[DFT (r2SCAN)] Hf₂Mn₃Ge (P6₃/mmc, No. 194): hafnium 5d density of states at the Fermi energy per eV per hafnium atom = 0.42, manganese 3d density of states at the Fermi energy per eV per manganese atom = 0.46, germanium 4s density of states at the Fermi energy per eV per germanium atom = 0.008, germanium 4p density of states at the Fermi energy per eV per germanium atom = 0.14
[DFT (r2SCAN)] Ta₂WBe₂ (P4/mbm, No. 127): tantalum 5d density of states at the Fermi energy per eV per tantalum atom = 0.46, tungsten 5d density of states at the Fermi energy per eV per tungsten atom = 0.55
[DFT (r2SCAN)] Sc₅ZrZn₆ (Cmmm, No. 65): scandium 3d density of states at the Fermi energy per eV per scandium atom = 1.04, zirconium 4d density of states at the Fermi energy per eV per zirconium atom = 1.06, zinc 3d density of states at the Fermi energy per eV per zinc atom = 0.017
[DFT (r2SCAN)] TaVGe (Pnma, No. 62): tantalum 5d density of states at the Fermi energy per eV per tantalum atom = 0.45, vanadium 3d density of states at the Fermi energy per eV per vanadium atom = 0.57, germanium 4s density of states at the Fermi energy per eV per germanium atom = 0.005, germanium 4p density of states at the Fermi energy per eV per germanium atom = 0.054